1. isolated Sb(ads) at step B (triangular microfacet) of Ir(111): r²SCAN+rVV10 dNN(Ir) at the step foot 2.70 Å, Bader charge at the foot of the step 0.54 e, absolute value of the Hirshfeld magnetic moment at the step's foot 0.00 Bohr magnetons